First-principles data

crystal; space group; case; theory; remark; result
BiIrAs; P2_1/c; hole carriers; HSE06+SOC; -; "Seebeck coefficient at 300 K and a carrier concentration of 1e+18 cm⁻³ 477 uV/K; Seebeck coefficient at 300 K and a carrier concentration of 1e+19 cm⁻³ 282 uV/K; Seebeck coefficient at 300 K and a carrier concentration of 1e+20 cm⁻³ 119 uV/K; Seebeck coefficient at 300 K and a carrier concentration of 1e+21 cm⁻³ 36 uV/K"
Li4Ca3Si2N6; C2/m; electrons; HSE06+SOC; -; "Seebeck coefficient at 300 K and a carrier concentration of 1e+18 cm⁻³ -492 uV/K; Seebeck coefficient at 300 K and a carrier concentration of 1e+19 cm⁻³ -296 uV/K; Seebeck coefficient at 300 K and a carrier concentration of 1e+20 cm⁻³ -120 uV/K; Seebeck coefficient at 300 K and a carrier concentration of 1e+21 cm⁻³ -27 uV/K"
Sr3SeO6; P2_1/c; conduction electrons; r2SCAN+SOC; -; "Seebeck coefficient at 300 K and a carrier concentration of 1e+18 cm⁻³ -503 uV/K; Seebeck coefficient at 300 K and a carrier concentration of 1e+19 cm⁻³ -312 uV/K; Seebeck coefficient at 300 K and a carrier concentration of 1e+20 cm⁻³ -162 uV/K; Seebeck coefficient at 300 K and a carrier concentration of 1e+21 cm⁻³ -60 uV/K"
K2P2S6; Immm; conduction electrons; HSE06+SOC; -; "Seebeck coefficient at 300 K and a carrier concentration of 1e+18 cm⁻³ -550 uV/K; Seebeck coefficient at 300 K and a carrier concentration of 1e+19 cm⁻³ -354 uV/K; Seebeck coefficient at 300 K and a carrier concentration of 1e+20 cm⁻³ -171 uV/K; Seebeck coefficient at 300 K and a carrier concentration of 1e+21 cm⁻³ -44 uV/K"
Zn3B2O6; P-1; conduction electrons; HSE06+SOC; -; "Seebeck coefficient at 300 K and a carrier concentration of 1e+18 cm⁻³ -394 uV/K; Seebeck coefficient at 300 K and a carrier concentration of 1e+19 cm⁻³ -204 uV/K; Seebeck coefficient at 300 K and a carrier concentration of 1e+20 cm⁻³ -63 uV/K"
CuCd2GaTe4; I-42m; holes; HSE06+SOC; -; "Seebeck coefficient at 300 K and a carrier concentration of 1e+18 cm⁻³ 417 uV/K; Seebeck coefficient at 300 K and a carrier concentration of 1e+19 cm⁻³ 241 uV/K; Seebeck coefficient at 300 K and a carrier concentration of 1e+20 cm⁻³ 102 uV/K; Seebeck coefficient at 300 K and a carrier concentration of 1e+21 cm⁻³ 28 uV/K"
Ag3PO4; C2/c; hole carriers; HSE06+SOC; -; "Seebeck coefficient at 300 K and a carrier concentration of 1e+18 cm⁻³ 611 uV/K; Seebeck coefficient at 300 K and a carrier concentration of 1e+19 cm⁻³ 413 uV/K; Seebeck coefficient at 300 K and a carrier concentration of 1e+20 cm⁻³ 224 uV/K; Seebeck coefficient at 300 K and a carrier concentration of 1e+21 cm⁻³ 76 uV/K"
CuMgInTe3; Cm; electrons; HSE06+SOC; -; "Seebeck coefficient at 300 K and a carrier concentration of 1e+18 cm⁻³ -248 uV/K; Seebeck coefficient at 300 K and a carrier concentration of 1e+19 cm⁻³ -114 uV/K; Seebeck coefficient at 300 K and a carrier concentration of 1e+20 cm⁻³ -69 uV/K"
SnCuLu; P6_3mc; hole carriers; r2SCAN+SOC; The undoped crystal's own electrons and holes change the coefficient by 10 μV/K or more up to 10²¹ per cm³ at 300 K, up to 10²¹ at 600 K and up to 10²¹ at 900 K, and the second set's often at heavier doping and lower temperature too. Those values, of which some even have their sign reversed, hang on the overlap, and on giving electrons and holes the same relaxation time. r2SCAN can close a real gap. HSE06 gives these bands no gap; "Seebeck coefficient at 300 K and a carrier concentration of 1e+18 cm⁻³ -11 uV/K; Seebeck coefficient at 300 K and a carrier concentration of 1e+19 cm⁻³ -11 uV/K; Seebeck coefficient at 300 K and a carrier concentration of 1e+20 cm⁻³ -11 uV/K; Seebeck coefficient at 300 K and a carrier concentration of 1e+21 cm⁻³ -7 uV/K"
half-Heusler BiNiSc; -; hole carriers; r2SCAN+SOC; The undoped crystal's own electrons and holes change the coefficient by 10 μV/K or more up to 10¹⁸ per cm³ at 300 K, up to 10²⁰ at 600 K and up to 10²⁰ at 900 K, and the second set's often at heavier doping and lower temperature too. Those values, of which some even have their sign reversed, hang on the gap, and on giving electrons and holes the same relaxation time. HSE06 gives these bands a gap of 0.18 eV; "Seebeck coefficient at 300 K and a carrier concentration of 1e+18 cm⁻³ 240 uV/K; Seebeck coefficient at 300 K and a carrier concentration of 1e+19 cm⁻³ 288 uV/K; Seebeck coefficient at 300 K and a carrier concentration of 1e+20 cm⁻³ 121 uV/K; Seebeck coefficient at 300 K and a carrier concentration of 1e+21 cm⁻³ 31 uV/K"
MoCa3O6; P2_1/c; conduction electrons; r2SCAN+SOC; -; "Seebeck coefficient at 300 K and a carrier concentration of 1e+18 cm⁻³ -577 uV/K; Seebeck coefficient at 300 K and a carrier concentration of 1e+19 cm⁻³ -382 uV/K; Seebeck coefficient at 300 K and a carrier concentration of 1e+20 cm⁻³ -210 uV/K; Seebeck coefficient at 300 K and a carrier concentration of 1e+21 cm⁻³ -98 uV/K"
CsK2ScP2O8; P-3m1; hole carriers; HSE06+SOC; -; "Seebeck coefficient at 300 K and a carrier concentration of 1e+18 cm⁻³ 770 uV/K; Seebeck coefficient at 300 K and a carrier concentration of 1e+19 cm⁻³ 571 uV/K; Seebeck coefficient at 300 K and a carrier concentration of 1e+20 cm⁻³ 375 uV/K; Seebeck coefficient at 300 K and a carrier concentration of 1e+21 cm⁻³ 186 uV/K"